DFT results

When the neutral $\mathrm{V_{Al}}$ defect (next to 1 P and 3 Sb) in rhombohedral ordered In$_{0.25}$Al$_{0.75}$P$_{0.75}$Sb$_{0.25}$ (space group R3m, no. 160) (simulation box of 32 atoms) is calculated with r²SCAN, the mean outward shift of the defect site's first shell of neighbours is -0.177 Å and the largest shift of a host atom is 0.268 Å.
When the neutral $\mathrm{V_{Ir}}$ defect (next to 8 Ir and 4 Rh) in tetragonal Ir$_3$Rh (space group P4/mmm, no. 123) (simulation box of 32 atoms) is calculated with r²SCAN, the mean outward shift of the defect site's first shell of neighbours is -0.028 Å and the largest shift of a host atom is 0.042 Å.
We ran r²SCAN on the neutral $\mathrm{Vac_{C}}$ defect (site 1 of 4) in monoclinic Ti$_5$V$_3$C$_4$ (space group Cm, no. 8) (simulation box of 36 atoms) and found that its mean outward shift of the defect site's first shell of neighbours is -0.012 Å and its largest shift of a host atom is 0.238 Å.
We ran r2SCAN+rVV10 on the neutral $\mathrm{V_{Mo}}$ defect (next to 2 S) in orthorhombic ordered W$_{0.25}$Mo$_{0.75}$STe (space group Pmm2, no. 25) (simulation box of 24 atoms) and found that its mean outward shift of the defect site's first shell of neighbours is 0.072 Å and its largest shift of a host atom is 0.156 Å.
When the neutral $\mathrm{V_{Cd}}$ defect (site 1 of 2) in orthorhombic Cd$_3$S$_2$Se (space group Immm, no. 71) (simulation box of 30 atoms) is calculated with r²SCAN, the mean outward shift of the defect site's first shell of neighbours is 0.100 Å and the largest shift of a host atom is 0.149 Å.
When the neutral $\mathrm{V_{As}}$ defect in trigonal GaAl$_3$N$_3$As (space group P3m1, no. 156) (simulation box of 32 atoms) is calculated with r²SCAN, the mean outward shift of the defect site's first shell of neighbours is -0.256 Å and the largest shift of a host atom is 0.343 Å.
When the neutral $\mathrm{V_{In}}$ defect in orthorhombic ordered CuIn$_{0.5}$Al$_{0.5}$O$_2$ (space group Pmma, no. 51) (simulation box of 32 atoms) is calculated with r²SCAN, the mean outward shift of the defect site's first shell of neighbours is 0.084 Å and the largest shift of a host atom is 0.121 Å.
When a neutral Ge-on-Pd antisite in CaCoPdGe2 (space group I-4m2) (25-atom cell) is calculated with PBEsol, the mean outward shift of the defect site's first shell of neighbours is 0.038 Å and the largest shift of a host atom is 0.043 Å.